Simulation summary

Calculations on yttrium scandium arsenide (YScAs) (space group I4/mmm) with DFT-r2SCAN yield a number of electrons in occupied 4d states per Y atom of 2.1, a mean energy of the filled yttrium 4d states measured from the Fermi level of -2.23 eV, a number of electrons in occupied 3d states per Sc atom of 2.0, a mean energy of the filled scandium 3d states measured from the Fermi level of -1.52 eV, a number of electrons in occupied 4s states per As atom of 1.5 and a mean energy of the filled arsenic 4s states measured from the Fermi level of -11.55 eV.
Calculations on intermetallic CaAg6Al6 (space group Immm) with DFT-r2SCAN yield a number of electrons in occupied 4d states per Ag atom of 9.8, a mean energy of the filled silver 4d states measured from the Fermi level of -5.65 eV, a number of electrons in occupied 3p states per Al atom of 2.6 and a mean energy of the filled aluminum 3p states measured from the Fermi level of -3.89 eV.
With DFT-r2SCAN, we obtain for intermetallic NiGa3 (space group Pnma) a number of electrons in occupied 3d states per Ni atom of 8.9, a mean energy of the filled nickel 3d states measured from the Fermi level of -2.60 eV, a number of electrons in occupied 4s states per Ga atom of 1.1, a mean energy of the filled gallium 4s states measured from the Fermi level of -6.67 eV, a number of electrons in occupied 4p states per Ga atom of 2.1 and a mean energy of the filled gallium 4p states measured from the Fermi level of -4.47 eV.
Calculations on double perovskite Ba2EuSbO6 with DFT-r2SCAN yield a number of electrons in occupied 5p states per Ba atom of 5.9, a Ba 5p-band center vs. VBM (occupied states) of -11.43 eV, a number of electrons in occupied 5d states per Eu atom of 1.5, a Eu 5d-band center vs. VBM (occupied states) of -3.09 eV, a number of electrons in occupied 4f states per Eu atom of 6.2 and a Eu 4f-band center vs. VBM (occupied states) of -0.96 eV.
With DFT-r2SCAN, we obtain for Cu7Si2 (space group P-3m1) a number of electrons in occupied 3d states per Cu atom of 9.8, a mean energy of the filled copper 3d states measured from the Fermi level of -3.68 eV, a number of electrons in occupied 3p states per Si atom of 3.5 and a mean energy of the filled silicon 3p states measured from the Fermi level of -4.64 eV.
Calculations on rhombohedral BiFeO3 (space group R3c) with r2SCAN+U yield a number of electrons in occupied 2p states per O atom of 5.1 and an O 2p-band center vs. VBM (occupied states) of -2.64 eV.
Calculations on Cu3B7O13I boracite with r2SCAN+U yield a number of electrons in occupied 3d states per Cu atom of 9.2, a Cu 3d-band center vs. VBM (occupied states) of -4.45 eV, a number of electrons in occupied 2p states per B atom of 1.1, a B 2p-band center vs. VBM (occupied states) of -6.91 eV, a number of electrons in occupied 2p states per O atom of 4.9 and an O 2p-band center vs. VBM (occupied states) of -4.77 eV.
Calculations on cubic SrZrO3 (space group Pm-3m) with DFT-r2SCAN yield a number of electrons in occupied 4d states per Zr atom of 1.8, a Zr 4d-band center vs. VBM (occupied states) of -2.97 eV, a number of electrons in occupied 2p states per O atom of 5.1 and an O 2p-band center vs. VBM (occupied states) of -1.83 eV.
With DFT-r2SCAN, we obtain for ZrBe (space group Cmcm) a number of electrons in occupied 4d states per Zr atom of 2.9 and a mean energy of the filled zirconium 4d states measured from the Fermi level of -1.41 eV.
Calculations on C9H9Br3 (space group P-1) with r2SCAN+rVV10 yield a number of electrons in occupied 2p states per C atom of 3.1, a number of electrons in occupied 1s states per H atom of 0.7, a H 1s-band center vs. VBM (occupied states) of -4.97 eV, a number of electrons in occupied 4p states per Br atom of 5.1 and a Br 4p-band center vs. VBM (occupied states) of -2.39 eV.
Calculations on lanthanum copper antimonide (La4Cu5Sb8) (space group P4mm) with DFT-r2SCAN yield a number of electrons in occupied 5d states per La atom of 2.2, a mean energy of the filled lanthanum 5d states measured from the Fermi level of -2.82 eV, a number of electrons in occupied 4f states per La atom of 0.2, a mean energy of the filled lanthanum 4f states measured from the Fermi level of -1.60 eV, a number of electrons in occupied 3d states per Cu atom of 9.8 and a mean energy of the filled copper 3d states measured from the Fermi level of -3.28 eV.
With r2SCAN+rVV10, we obtain for barium actinium indium sulfide (BaAcInS4) (space group P21/m) a number of electrons in occupied 5f states per Ac atom of 0.5, an Ac 5f-band center vs. VBM (occupied states) of -2.82 eV, a number of electrons in occupied 3p states per S atom of 4.8 and a S 3p-band center vs. VBM (occupied states) of -1.90 eV.
With DFT-r2SCAN, we obtain for hafnium iridium carbide (Hf3IrC) (space group Cmcm) a number of electrons in occupied 5d states per Hf atom of 2.9, a mean energy of the filled hafnium 5d states measured from the Fermi level of -2.54 eV, a number of electrons in occupied 5d states per Ir atom of 7.9, a mean energy of the filled iridium 5d states measured from the Fermi level of -3.17 eV, a number of electrons in occupied 2p states per C atom of 3.4 and a mean energy of the filled carbon 2p states measured from the Fermi level of -3.18 eV.
With DFT-r2SCAN, we obtain for Hf2ZrNi3PdAs4 (space group Pm) a number of electrons in occupied 5d states per Hf atom of 3.1, a mean energy of the filled hafnium 5d states measured from the Fermi level of -3.35 eV, a number of electrons in occupied 4d states per Zr atom of 3.2, a mean energy of the filled zirconium 4d states measured from the Fermi level of -3.05 eV, a number of electrons in occupied 3d states per Ni atom of 8.9 and a mean energy of the filled nickel 3d states measured from the Fermi level of -2.30 eV.
Calculations on Tl4CrBr7 (space group C2/m) with r2SCAN+U+rVV10 yield a number of electrons in occupied 6s states per Tl atom of 1.9, a mean energy of the filled thallium 6s states measured from the Fermi level of -3.65 eV, a number of electrons in occupied 6p states per Tl atom of 0.9, a number of electrons in occupied 3d states per Cr atom of 4.6, a mean energy of the filled chromium 3d states measured from the Fermi level of -2.75 eV and a number of electrons in occupied 4p states per Br atom of 5.3.
With DFT-r2SCAN, we obtain for RbZn4As2P (space group P4/mmm) a number of electrons in occupied 4p states per As atom of 4.6, an As 4p-band center vs. VBM (occupied states) of -2.44 eV, a number of electrons in occupied 3p states per P atom of 4.8 and a P 3p-band center vs. VBM (occupied states) of -3.62 eV.